With RPBE on r2SCAN geometries, we obtain for Ag_Ta in a-TaC (mean over sites) (remark: not checked against measurements; a learned potential made the glass; some hops differ from the host atom's; only 1 site gave a value; sites were chosen for an easy hop of the host's atom) an activation energy of the vacancy hop relative to Ta's own (barrier difference less binding) of -0.38 eV.
With PBEsol on r2SCAN geometries, we obtain for Be_Ta in a-TaB₂ (mean over sites) (remark: not checked against measurements; a learned potential made the glass; some hops end in hardly any well; some hops differ from the host atom's; only 2 sites gave a value; sites were chosen for an easy hop of the host's atom) an activation energy of the vacancy hop relative to Ta's own (barrier difference less binding) of -0.87 eV.